First-principles data

P2TeSeS in C2/m
functional: rev-vdW-DF2
mean distance from the P site to its 6 nearest neighbours: 2.702 Å

PAsTe3 in P21/m
functional: r²SCAN
mean distance from the P site to its 6 nearest neighbours: 2.848 Å

ScGaAl2P4 in C2/m
functional: r²SCAN
mean distance from the P site to its 6 nearest neighbours: 2.575 Å